Compound, Symmetry, Theory, Magnetic moment [μB/atom]
W2VSe4Te2, "P3m1, #156", DFT-PBEsol, 0.11